DFT results

* vapor-phase ligand metathesis of Ta(CH3O)5 with Al(CH3)3 giving Ta(CH3O)4(CH3) and Al(CH3O)(CH3)2: ωB97M-V//ωB97X-D3(BJ) (remark: not checked against measurements) enthalpy change of the reaction at 298 K -1.9 kJ mol⁻¹, Gibbs free energy of reaction at 100 °C and 1 bar -5.2 kJ mol⁻¹, Gibbs free energy of reaction at 200 °C and 1 bar -6.4 kJ mol⁻¹, Gibbs free energy of reaction at 300 °C and 1 bar -7.8 kJ mol⁻¹, Gibbs free energy of reaction at 400 °C and 1 bar -9.2 kJ mol⁻¹
* single Ni_Sc defect 2.6 Å beneath the Sc-terminated ScSi(010) surface, setting with b > a > c, off-site relaxation of Ni: rev-vdW-DF2 (remark: this method missed its lab check on pure metals) substitution energy relative to bulk Sc and ferromagnetic bulk Ni 2.28 eV, impurity segregation energy, E(this site) − E(same site type 4.8 Å deep) -0.03 eV